| compound | space group | functional | remark | result |
|---|---|---|---|---|
| Zn2BeSTeSe | #5 | r2SCAN+D3(BJ) | - | hole mass (harmonic mean over directions) 0.342 m_e |
| rhombohedral Ca<sub>2</sub>BiSbO<sub>6</sub> | No. 146 | r2SCAN | doubtful | hole mass (harmonic mean over directions) 1.770 m_e |
| monoclinic Cu<sub>2</sub>MgSnSSe<sub>3</sub> | No. 8 | r2SCAN | - | hole mass (harmonic mean over directions) 0.258 m_e |
| rhombohedral CsYTeSe | No. 160 | PBEsol | doubtful | hole mass (harmonic mean over directions) 0.430 m_e |
| monoclinic Na<sub>2</sub>ScBiS<sub>4</sub> | No. 10 | LDA | doubtful | hole mass (harmonic mean over directions) 0.709 m_e |
| orthorhombic CaSnSSe | No. 25 | TASK | - | hole mass (harmonic mean over directions) 0.106 m_e |
| tetragonal Na<sub>2</sub>TlSbSe<sub>4</sub> | No. 121 | r2SCAN | doubtful | hole mass (harmonic mean over directions) 1.284 m_e |
| trigonal CsLiCdS<sub>2</sub> | No. 156 | r2SCAN | - | hole mass (harmonic mean over directions) 0.814 m_e |
| Ag3SnF7 | Cm | PBEsol | doubtful | hole mass (harmonic mean over directions) 6.259 m_e |
| trigonal In<sub>2</sub>GaAl<sub>3</sub>N<sub>6</sub> | No. 157 | PBEsol | - | hole mass (harmonic mean over directions) 0.484 m_e; shear modulus (Hill average) 86.93 GPa; Young's modulus (Hill average) 223.5 GPa; elastic constant C11 295.5 GPa; elastic constant C12 119.6 GPa |
| trigonal SrSn<sub>2</sub>Se<sub>3</sub> | No. 164 | PBEsol | doubtful: the gap is so narrow that the bands may be inverted | hole mass (harmonic mean over directions) 0.179 m_e |
| B4P2AsSb | Amm2 | SCAN+rVV10 | - | hole mass (harmonic mean over directions) 0.252 m_e |
| tetragonal KCd<sub>2</sub>GaSe<sub>4</sub> | No. 82 | PBEsol | doubtful | hole mass (harmonic mean over directions) 2.810 m_e |
| monoclinic CsZnInBr<sub>4</sub>Cl<sub>2</sub> | No. 5 | r2SCAN | doubtful | hole mass (harmonic mean over directions) 3.258 m_e |
| KBaSeI | P4/mmm | LDA | doubtful | hole mass (harmonic mean over directions) 0.461 m_e |
| triclinic AlPS<sub>3</sub>Se | No. 1 | PBEsol | - | hole mass (harmonic mean over directions) 0.828 m_e; shear modulus (Hill average) 15.38 GPa; Young's modulus (Hill average) 37.81 GPa; Poisson's ratio (Hill average) 0.230; longitudinal speed of sound in a polycrystal 3.943 km/s |
| tetragonal LaYV<sub>2</sub>O<sub>8</sub> | No. 119 | LDA | doubtful | hole mass (harmonic mean over directions) 1.434 m_e |
| tetragonal Li<sub>2</sub>AgBiS<sub>4</sub> | No. 121 | optPBE-vdW | - | hole mass (harmonic mean over directions) 0.364 m_e |
| CsAuHgTe2 | Cmme | r2SCAN | - | hole mass (harmonic mean over directions) 0.568 m_e |
| rhombohedral ZnIn<sub>4</sub>P<sub>4</sub>S | No. 160 | MS1 | - | hole mass (harmonic mean over directions) 0.230 m_e |
| rhombohedral ordered Rb<sub>0.5</sub>K<sub>0.5</sub>H | No. 160 | LMBJ | - | hole mass (harmonic mean over directions) 2.250 m_e |
| rhombohedral PbSc<sub>2</sub>S<sub>4</sub> | No. 166 | LDA | - | hole mass (harmonic mean over directions) 0.795 m_e |
| monoclinic ordered Al<sub>0.5</sub>In<sub>0.5</sub>NbO<sub>4</sub> | No. 3 | r2SCAN+D3(BJ)-ATM | doubtful | hole mass (harmonic mean over directions) 1.819 m_e |
| monoclinic ordered Mg<sub>0.25</sub>Cd<sub>0.75</sub>S<sub>0.75</sub>Se<sub>0.25</sub> | No. 8 | optB88-vdW | - | hole mass (harmonic mean over directions) 0.378 m_e |